Formula  Space group  Case  Theory  Remark  Ionisation energy by HSE06 [eV]  Electron affinity by HSE06 [eV]
orthorhombic CaO3Ti  -  (010) slab, against: Si  HSE06, as a correction to r2SCAN+rVV10  from the mean of two faces 2.5 eV apart  6.37  2.43
ordered Ba0.75Sr0.25ZrO3  I4/mmm, No. 139  (100) slab  HSE06, as a correction to r2SCAN+rVV10  from the mean of two faces 1.5 eV apart  5.44  0.72